First-principles data

When ZnGa3Al2As6 (P31m, #157) is calculated with r2SCAN, from the optical spectrum, the plasma energy of the free electrons is 2.41 eV.
We ran PBEsol on the (113) surface of HfCuSi2 (P4/nmm) and found that its work function is 4.2 eV.
When tetragonal SiS2 is calculated with HSE06, the calculated least direct gap is 4.15 eV.
When Li3Mn3Sb2 (Cm, #8) (double counting: fixed, bands: r2scan, kelvin: 600) is calculated with r2SCAN+DMFT at 600 K with a fixed double counting, paramagnetic, with an assumed rate for phonons, the resistivity at 600 K by DMFT is 386 μΩ cm and the paramagnet's Seebeck coefficient at 600 K by DMFT is -12 μV/K.
We ran r2SCAN, for the best-conducting or the mean polarisation on In8Sn2O15 (C2/c) (wavelength: 633, thickness: 10) and found that its energy of the lowest plasmon for the best-conducting or the mean polarisation is 1.68 eV and its photon energy at which transitions between bands give an ε2 of 1 for the best-conducting or the mean polarisation is 4.73 eV.
We ran linear response in r2SCAN on LiRuP (P4/nmm, #129) and found that its electron-phonon coupling λ in r2SCAN is 0.23.
When Zn2W3O8 (P63mc) (temperature: 300, grain: 50) is calculated with Boltzmann equation in PET-MAD, on a structure that the potential relaxed and DFT didn't, the share of the lattice thermal conductivity that is tunnelling between modes at 300 K by the Boltzmann equation in a learned potential is 1.62 %, the share of the heat-carrying phonons' scattering that is by four-phonon collisions at 300 K by the Boltzmann equation in a learned potential is 6.0 %, the free path beyond which half of the heat is carried at 300 K by the Boltzmann equation in a learned potential is 75.2 nm, the lattice thermal conductivity along a at 300 K by the Boltzmann equation in a learned potential is 14.66 W/(m K), the lattice thermal conductivity along b at 300 K by the Boltzmann equation in a learned potential is 14.66 W/(m K) and the lattice thermal conductivity along c at 300 K by the Boltzmann equation in a learned potential is 6.90 W/(m K).
We ran r²SCAN on MoSi2 (Fddd, #70) and found that its bulk modulus is 218 GPa. When MoSi2 (tetragonal, I4/mmm) is measured, the bulk modulus is 191.8 GPa (about 95% dense, 5.991 g/cc).
When V2SiO4 (Fd-3m, #227) (temperature: 300) is calculated with HSE06 (remark: without scattering by spins), the lattice thermal conductivity in its best direction at 300 K by the Boltzmann equation in HSE06 is 32.77 W/(m K), the mean lattice thermal conductivity with one isotope of each element at 300 K by the Boltzmann equation in HSE06 is 32.83 W/(m K), the lattice thermal conductivity along a at 300 K by the Boltzmann equation in HSE06 is 32.77 W/(m K), the lattice thermal conductivity along b at 300 K by the Boltzmann equation in HSE06 is 32.77 W/(m K) and the lattice thermal conductivity along c at 300 K by the Boltzmann equation in HSE06 is 32.77 W/(m K).
We ran r²SCAN on Ti2Be3Si (R-3m, #166) and found that its shear modulus is 126 GPa and its Young's modulus is 293 GPa.
When Cs5Na4Bi (P4/m, #83) (wavelength: 555, thickness: 200) is calculated with r2SCAN+rVV10, from the optical spectrum, the plasma energy of the free electrons is 1.29 eV.
When LiZnGeTaN4 (I-4, #82) (gap: HSE06, wavelength: 589, thickness: 500) is calculated with r2SCAN with independent particles and HSE06's gap, at 589 nm, the refractive index at 589 nm, if that lies below the direct gap is 2.41 and the birefringence at 589 nm, if that lies below the direct gap is 0.135.
When ZrOS (P213) (wavelength: 193) is calculated with HSE06 with independent particles, at long wavelengths, the long-wave refractive index by independent particles on HSE06's bands is 2.51 and the long-wave birefringence by independent particles on HSE06's bands is 0.000.
We ran r2SCAN+D4 on the (041) surface plane of TiSe5 (Cmcm, #63) and found that its surface energy is 0.2 J/m2.
When TiNbC2 (R-3m, #166) is calculated with isotropic Eliashberg theory in PBEsol, the superconducting temperature by isotropic Eliashberg theory is 3.0 K.
When Fe3Te (P4/nmm, #129) is calculated with r²SCAN, the density is 6.34 g/cm³, the energy above competing phases is 75 meV/atom, the cohesive energy is 4.06 eV/atom and the states at Fermi level is 0.42 per eV per atom.
We ran r2SCAN with the coupling to phonons on Ca4ZnSi7 (C2) and found that its Sommerfeld coefficient γ in r2SCAN, with any correction for spin-orbit coupling is 9.95 mJ/(mol K²).
We ran r²SCAN on PbNb4O6 (P4/mmm, #123) and found that its net moment is 0.0 μB/atom.
When beta-Ta2N (spin-orbit: if heavy) is calculated with the Boltzmann equation for a metal (on r2SCAN's electron-phonon coupling, with PBEsol's spin-orbit correction), the phonon-limited resistivity at 300 K is 32.83 μΩ cm, the phonon-limited resistivity at 300 K along the best direction in r2SCAN, with any correction for spin-orbit coupling is 20.62 μΩ cm, the ratio of the highest to the lowest resistivity by direction in r2SCAN, with any correction for spin-orbit coupling is 2.26, the mean free path of electrons at 300 K in r2SCAN, with any correction for spin-orbit coupling is 5.4 nm, the Drude lifetime of the electrons at 300 K in r2SCAN, with any correction for spin-orbit coupling is 9.9 fs and the resistivity at 300 K of a square wire 8 nm wide in r2SCAN, with any correction for spin-orbit coupling is 29.3 μΩ cm. As measured, Ta2N (hexagonal) has a resistivity of 263 μΩ cm.
When Ag2SnTeS2 (Imm2) is calculated with r2SCAN+rVV10, the shear modulus is 11 GPa and the Young's modulus is 31 GPa.
We ran r²SCAN on HfTa2Nb5 (P4/mmm, #123) and found that its bulk modulus is 165 GPa.
When Bi2FeGaO6 (Pc, #7) is calculated with r2SCAN+U, the shear modulus is 40 GPa.
We ran r²SCAN on Si2B3O6N (R32) and found that its energy of formation is -2.3 eV/atom.
We ran r2SCAN+DMFT at 600 K with no U on the anions, paramagnetic, from the conductivity under 0.5 eV on MgV2N3 (R-3m, #166) (double counting: following, bands: r2scan, kelvin: 600, wavelength: 5000) and found that its plasma energy of the conductivity under 0.5 eV by DMFT is 2.67 eV.
We ran r²SCAN on Zn5Sn3VN9 (P21, #4) and found that its shear modulus is 69 GPa and its Young's modulus is 180 GPa.
We ran HSE06 on Ag2Mg5Cd3I18 (P321, #150) and found that its calculated band gap is 3.4 eV.
When La4Ti2W7O27 (P321) (wavelength: 633, thickness: 10) is calculated with r²SCAN, the redness a* is 42, the yellowness b* is 62, the chroma C* is 75, the share of sunlight that a flat surface absorbs is 38 %, the transmittance of daylight through a film 10 nm thick is 92 % and the width of the hyperbolic range of photon energy is 0.00 eV.
We ran r²SCAN on CuHg2AlTe4 (Pmn21, #31) and found that its bulk modulus is 46 GPa.
When WB2 (Pmmn, #59) is calculated with r²SCAN, the net moment is 0.0 μB/atom.
When Mg2SnSe4 (Pnma) (temperature: 300) is calculated with r2SCAN+rVV10, the lattice thermal conductivity in its best direction at 300 K by the Boltzmann equation in r2SCAN is 2.84 W/(m K), the mean lattice thermal conductivity with one isotope of each element at 300 K by the Boltzmann equation in r2SCAN is 2.27 W/(m K), the share of the heat-carrying phonons' scattering that is by four-phonon collisions at 300 K by the Boltzmann equation in r2SCAN is 6.6 %, the free path beyond which half of the heat is carried at 300 K by the Boltzmann equation in r2SCAN is 41.5 nm, the lattice thermal conductivity along a at 300 K by the Boltzmann equation in r2SCAN is 1.57 W/(m K) and the lattice thermal conductivity along b at 300 K by the Boltzmann equation in r2SCAN is 2.30 W/(m K).
When the (230) surface of MgAl2GeN4 (Pmn21) is calculated with r²SCAN, the surface energy is 2.1 J/m2.
We ran r2SCAN+rVV10 on CuAu-type MgIn and found that its shear modulus is 21 GPa and its Young's modulus is 56 GPa.